First-principles data

With HSE06, we obtain for Ga-site Tc in GaInO₄Zn (space group P2/m) (with its cations ordered, in its lowest form at each charge) (remark: the supercell may bias an open shell's anisotropy; not checked against measurements) a strain derivative of the formation energy in charge state 0 under tensile biaxial strain in the (001) plane of -101 meV/% and a dE_f/dε (uniaxial stress ∥ [100], tensile ε > 0, q = 0) of 2 meV/%.
Calculations on the Co_Al defect in corundum (Al2O3) (most stable configuration of each charge state) with HSE06 (remark: the supercell may bias an open shell's anisotropy; not checked against measurements) yield a sensitivity of the defect formation energy to biaxial tensile strain in the (001) plane, charge state -1, electron chemical potential at the VBM of -242 meV/% and a strain derivative of the defect formation energy under uniaxial tension along [100], charge state -1, Fermi level at the VBM of -85 meV/%.
With HSE06, we obtain for the Si_Hf-V_O complex in orthorhombic HfO2 (space group Pca2_1) (most stable configuration of each charge state) (remark: the supercell may bias an open shell's anisotropy; not checked against measurements) a sensitivity of the defect formation energy to biaxial tensile strain in the (001) plane, charge state +1, electron chemical potential at the VBM of 90 meV/% and a strain derivative of the defect formation energy under uniaxial tension along [100], charge state +1, Fermi level at the VBM of -37 meV/%.
With r2SCAN, we obtain for the O_N-V_N complex in β-Si3N4 (most stable configuration of each charge state) (remark: the supercell may bias an open shell's anisotropy; not checked against measurements) a sensitivity of the defect formation energy to biaxial tensile strain in the (001) plane, charge state -1, electron chemical potential at the VBM of 136 meV/%, a strain derivative of the defect formation energy for uniaxial stress along [100] (tensile strain positive), charge state -1, EF at the VBM, minimum over defect orientations of -13 meV/% and a maximum strain derivative of the defect formation energy over orientations, uniaxial tension along [100], charge state -1, Fermi level at the VBM of 126 meV/%.